First-principles data

PBE predicts that Ta2O5 (tantalum(V) oxide) [#65] has a formation enthalpy of -2.8 eV per atom. Measurements on Ta2O5 (phase not stated) find a formation enthalpy of -2100 kJ/mol (298 K).
r²SCAN gives Co1 Pt2 Si6 [#164] a formation enthalpy of -0.4 eV per atom.
rev-vdW-DF2 gives Bi1 Mn1 O2 S1 [#42] a formation enthalpy of -1.0 eV per atom.
PET-OMat-S (machine-learned potential) gives Mo1 Se2 Te2 V1 [#156] (remark: doubtful: it includes the strain energy of another functional's geometry) a formation enthalpy of -0.5 eV per atom.
PBE predicts that Nb2 S5 [#139] has a formation enthalpy of -0.5 eV per atom.
r2SCAN+rVV10 gives Ta2Nb2MoWN6 [P-6] (remark: doubtful: it includes the strain energy of another functional's geometry) a formation enthalpy of -1.0 eV per atom.
PBE+U gives O16 Rb1 V8 [#2] a formation enthalpy of -2.5 eV per atom.
PBE gives Co2RuCu [P-6m2] a formation enthalpy of 0.2 eV per atom.